Computed values

1. WV2MoO10 [P-4]: PET-OMat-S+D3(BJ) (machine-learned potential) wavenumber of the lowest-lying optical phonon at the Brillouin zone centre (negative if imaginary) 96.98 1/cm
2. anti-CdI2-type Ti2O [P-3m1], -4.5% biaxial strain in the (0001) plane, other dimensions held: PET-OMAD-S (machine-learned potential) wavenumber of the lowest-lying optical phonon at the Brillouin zone centre (negative if imaginary) 204.9 1/cm
3. ordered Mg0.75Cd0.25O [Pm-3m, cubic], in the Mg3ZnO4 lattice: SevenNet-0 (machine-learned potential) wavenumber of the lowest-lying optical phonon at the Brillouin zone centre (negative if imaginary) 68.33 1/cm
4. Ge2SiC [P-6m2, hexagonal], at 1 GPa: GFN1-xTB (tight binding) wavenumber of the lowest-lying optical phonon at the Brillouin zone centre (negative if imaginary) -200.2 1/cm
5. Hf2TiMoN4 (hafnium titanium molybdenum nitride) [P4mm, tetragonal]: PET-OMAD-S (machine-learned potential) wavenumber of the lowest-lying optical phonon at the Brillouin zone centre (negative if imaginary) -56.24 1/cm
6. BPS4 [I222, orthorhombic]: r²SCAN+D3(BJ) wavenumber of the lowest-lying optical phonon at the Brillouin zone centre (negative if imaginary) 83.66 1/cm
7. PbSi5Ge6 [C2, monoclinic]: GFN1-xTB (tight binding) wavenumber of the lowest-lying optical phonon at the Brillouin zone centre (negative if imaginary) 47.00 1/cm
8. ZrSn3Se8 (zirconium tin selenide) [R-3m, rhombohedral]: PET-OMAD-S (machine-learned potential) wavenumber of the lowest-lying optical phonon at the Brillouin zone centre (negative if imaginary) 42.53 1/cm
9. Sc3InAl2N6 (scandium indium aluminum nitride) [Cm, monoclinic], biaxially strained by +0.75% in the (001) plane: DFT-PBEsol wavenumber of the lowest-lying optical phonon at the Brillouin zone centre (negative if imaginary) 133.7 1/cm
10. In7BP6As2 [Pm, monoclinic]: MACE-MPA-0+D3(BJ) (machine-learned potential) wavenumber of the lowest-lying optical phonon at the Brillouin zone centre (negative if imaginary) 37.43 1/cm
11. RuIr2TaO8 (ruthenium iridium tantalum oxide) [Cmm2, orthorhombic]: CHGNet 0.3.0 (machine-learned potential) wavenumber of the lowest-lying optical phonon at the Brillouin zone centre (negative if imaginary) 35.18 1/cm
12. zinc-blende BP [F-43m, cubic], -3% strain applied along the [110] axis: DFT-PBE wavenumber of the lowest-lying optical phonon at the Brillouin zone centre (negative if imaginary) 802.7 1/cm